Computed values

r2SCAN meta-GGA run on KNa7Ba4Mg4(PO4)8 (P1, #1), sodium self-interstitial finished: ΔV_rel(Na_i) = 45.8 Å3